* Zn$_5$Sc$_4$Ca [P4/mmm]: PET-OMAD-S (machine-learned potential) E$_f$ -0.36 eV/atom
* IrCoSb$_2$O$_8$ [P$\bar{1}$]: DFT-LDA (remark: doubtful: it includes the strain energy of another functional's geometry) E$_f$ -1.29 eV/atom
* Bi$_2$PdRuHf$_2$ [I$\bar{4}$2d]: PET-OMat-S (machine-learned potential) bulk elastic modulus 114 GPa
* NiCoIr$_2$, (100) slab, about 7 Å thick, with Fe for the outermost Co: r2SCAN meta-GGA (remark: doubtful) work function Φ 5.01 eV
* LuSF [R$\bar{3}$m], (11$\bar{2}$0) surface, 7.8 Å film: MS-PBEl calculated electronic band gap 2.99 eV
* Al$_4$Fe$_3$Mn [P4/mmm], iron-site cobalt (CoFe) (site 2 of 2), 1 in 12: DFT (PBEsol) ΔE$_{sub}$ -0.58 eV
* scheelite-type strontium chromate, chromium-site vanadium, 1 in 4: HSE06 hybrid DFT calculated widest gap in the density of states around E$_F$ 2.937 eV, calculated occupied-unoccupied gap 0.828 eV, net magnetic moment of the simulation cell (spin only) 1 μ_B, largest atomic spin magnetic moment 0.255 μ_B; vs measured: undoped SrCrO4 (P21/c): band gap 2.44 eV
* Ni$_2$PtRh [I$\bar{4}$m2], (100) surface, 3.6 Å film: DFT (PBEsol) calculated electronic band gap 0.00 eV
* Nb$_4$Ta$_3$ [I4/mmm], (110) surface, 7.0 Å film: HSE06 hybrid DFT work function Φ 4.82 eV
* SnIn$_3$Au$_{10}$Co$_2$ [Cm]: HISS (remark: doubtful: it includes the strain energy of another functional's geometry) excess enthalpy over a mechanical mixture of Pm CoAu$_5$In$_2$ and Pm CoAu$_5$Sn$_2$ -13.08 meV/atom
* SnCo$_8$ [I4/mmm], (101) surface, 9.7 Å film: HSE06 hybrid DFT (remark: doubtful: the run may have ended in a false, metastable or unconverged electronic or spin state) DOS near E$_F$ (about ±0.2 eV) 0.184 states/eV per atom, spin polarisation of the electronic states near the Fermi level 5.48 %, largest atomic spin magnetic moment 2.214 μ_B
* VCsSe$_2$ [C2/c]: DFT (PBEsol) (remark: without LO-TO splitting) top zone-centre optical mode 358 cm^-1
* InZnAu$_4$Sr [I$\bar{4}$m2]: DFT (PBEsol) E$_f$ -0.44 eV/atom
* Ga$_6$Pt$_2$Ni$_2$La [Amm2]: SevenNet-0 (machine-learned potential) Hill-averaged shear modulus G$_H$ 22.26 GPa, Young's modulus (Voigt–Reuss–Hill average) 62.75 GPa, highest Gamma-point phonon wavenumber of the calculated cell 203.4 cm^-1, excess enthalpy over a mechanical mixture of P$\bar{6}$m2 LaPt$_4$Ga$_6$ and P$\bar{6}$m2 LaNi$_4$Ga$_6$ -13.09 meV/atom, ν$_{VRH}$ 0.409, polycrystalline longitudinal sound velocity 3.869 km/s
* InCu$_8$Mg$_3$ [Cm]: r2SCAN meta-GGA DOS near E$_F$ (about ±0.4 eV) 0.381 states/eV per atom
* A15 V3Sn [Pm-3n]: vdW-DF-cx DOS near E$_F$ (about ±0.4 eV) 1.372 states/eV per atom
* lithia (Li$_2$O) [P4$_2$/mnm], (101) surface, 10.0 Å film: optB88-vdW surface energy per unit area 1.02 J m⁻²
* lithium superoxide (LiO$_2$) [Pbca]: MACE-MPA-0 (machine-learned potential) (remark: doubtful: it relaxed to a cell whose proportions differ from the given one's by over 8%) E$_f$ -1.04 eV/atom
* Ru5Al6 [C2/m], neutral Al vacancy (6-fold site), 33-atom cell, Al-rich: MACE-MPA-0 (machine-learned potential) formation energy 3.40 eV
* Cd2In2O5 [R3m], (11-20) surface, 7.1 Å film: vdW-DF2 valence band maximum below the vacuum level 6.16 eV
* ZnMn$_2$V [P4/mmm]: EV93 (remark: doubtful) DOS near E$_F$ (about ±0.2 eV) 0.392 states/eV per atom, avg. Fermi velocity v$_F$ 2.131 10⁵ m/s, spin polarisation of the electronic states near the Fermi level -33.90 %, largest atomic spin magnetic moment 2.177 μ_B
* PtCo$_2$Fe$_{13}$ [P4/mmm], iron-site nickel (NiFe) (site 4 of 4), 7.69% Ni: DFT (PBEsol) DOS near E$_F$ (about ±0.4 eV) 0.860 states/eV per atom, spin polarisation of the electronic states near the Fermi level -27.44 %, net magnetic moment of the simulation cell (spin only) 35.54 μ_B, largest atomic spin magnetic moment 2.684 μ_B
* Cu$_4$Sr$_3$As$_4$ [P$\bar{3}$m1], neutral vacant arsenic site (VAs) (3-fold site), 33-atom cell, from the pure elements: SOGGA (remark: doubtful: it includes the strain energy of another functional's geometry) formation energy 3.56 eV
* ScHfCo2 [P4/mmm], (110) surface, 4.4 Å film: PBEsol+SOC DOS near E$_F$ (about ±0.2 eV) 1.008 states/eV per atom, largest atomic spin magnetic moment 0.024 μ_B